{"compound": "SrGa2P2", "space_group": "R-3m", "method": "r2SCAN+rVV10", "shear modulus [GPa]": 50, "Young's modulus (Y) [GPa]": 121}
{"compound": "Zr3P", "space_group": "P42/n", "method": "r2SCAN meta-GGA", "shear modulus [GPa]": 69, "Young's modulus (Y) [GPa]": 176}
{"compound": "distrontium stannate", "space_group": "Pbam", "method": "r2SCAN meta-GGA", "shear modulus [GPa]": 57, "Young's modulus (Y) [GPa]": 148}
{"compound": "Sr3TiNb4O15", "space_group": "Pc", "method": "r2SCAN meta-GGA", "shear modulus [GPa]": 60, "Young's modulus (Y) [GPa]": 155}